Calculated properties

When MnNb2S6 (C2/m) is calculated with r2SCAN+rVV10, the calculated monolayer band gap is 0.20 eV and the calculated E_g,dir (monolayer) is 0.23 eV.
We ran r2SCAN with HSE06 band edges on a barium substitutional on rubidium (Ba_Rb) in Rb2Na3ReO6 (#12) (remark: further charges may be stable) and found that its (+1/0) defect level above the top of the valence band is 2.56 eV and its (+1/0) defect level below the bottom of the conduction band is 0.98 eV.
We ran PBE0 on a barium substitutional on hafnium adjacent to a calcium substitutional on hafnium (Ba_Hf–Ca_Hf) in monoclinic hafnia (remark: the host may rearrange around Ba_Hf–Ca_Hf(-2); the host may rearrange around Ba_Hf(0)) and found that its binding energy of the complex (energy cost of separating the pair) for (Ba_Hf–Ca_Hf) (q = -2) formed from Ba_Hf (q = 0) + Ca_Hf (q = -2) is 1.02 eV.
When a (100) slab of Nb6SbTe (#200) (terminated by half a layer of Nb, with Nb2Sb beneath) is calculated with r2SCAN, the workfunction is 3.78 eV.